Computed values

lanthanum copper oxide La₂Cu₂O₅ (space group Pbam, no. 55), ε_biax = +1.6% in the (100) plane by PET-MAD-S 1.6 (machine-learned potential) -> energy relative to the unstrained cell 3.953 meV/atom, mean in-plane stress, positive in tension 3.197 GPa
Fe2Mn3Pt (space group P-3m1) by DFT-LDA -> density of states within about 0.2 eV of the Fermi level 0.993 states/eV per atom, spin polarisation near the Fermi level 65.66 %, largest spin moment on one atom 2.488 μB
strontium platinum tin germanide SrPtSn₂Ge (space group I4mm, no. 107) by optB88-vdW (remark: doubtful: it includes the strain energy of another functional's geometry) -> formation energy -0.63 eV per atom
hafnium zirconium tantalum nitride Hf₃Zr₂TaN₆ (space group P3m1, no. 156) by DFT (PBEsol) -> bulk modulus 286 GPa
silver phosphide Ag₃P₁₁ (space group Cm, no. 8), ε_biax = -2% in the (100) plane by DFT (r2SCAN) -> computed band gap 0.87 eV
ordered Hg₀.₅Zn₀.₅SnSb₂ (space group Ama2, no. 40) by hybrid DFT (HSE06) (remark: doubtful: it includes the strain energy of another functional's geometry) -> energy relative to the I-4 order 29.22 meV/atom
palladium boride Pd₂B (space group P6₃/mmc, no. 194) by DFT (PBEsol) -> formation energy -0.17 eV per atom
lead bromochloride (space group Cmmm, no. 65), same cell size and shape as CaBrCl by DFT (PBEsol) -> mean electron effective mass 0.26 electron masses